compound; case; method; remark; result
the reaction Ru(hfac)2* → Ru(CF3C(O)CC(CF3)O)(hfac)* + H* on Ru(0001); hfac: hexafluoroacetylacetonate; r2SCAN+rVV10//rev-vdW-DF2; this method puts whole depositions too far uphill; ΔE_rxn (species adsorbed separately) 0.28 eV
elementary step TiNF2* → TiNF* + F* at the N/Ti-terminated (100) surface of TiN; -; RPBE//rev-vdW-DF2; this method puts whole depositions too far uphill; ΔE_rxn (species adsorbed separately) 1.08 eV
clean Mo(110); reaction Mo(NMe2)4 → Mo(NMe2)3* + NMe2* (Mo(NMe2)4 = tetrakis(dimethylamido)molybdenum), 1.12 nm² supercell; optB88-vdW//r2SCAN+rVV10; "not checked against measurements; other bonds change too"; ΔEr for forming the adsorbed products from the non-interacting reactants -4.69 eV
OSG network (SiCOH) of composition Si22C22O33H66 with as many CH3 groups as silicon atoms; reaction Si-O + HBr → Si-Br + H-O of one molecule with one Si-O bond, one site selected for low final-state energy, d(Si–O) = 1.65 Å, ∠Si–O–Si = 128°, attacked Si with 3 O and 1 C neighbors, leaving O with 2 Si; rev-vdW-DF2 on r2SCAN+rVV10 geometries; "the same calculation in r2SCAN+rVV10 missed its lab check on reaction energies; the glass is a bond-switching model"; reaction energy relative to the gas-phase molecule and the pristine glass (negative = exothermic) -0.26 eV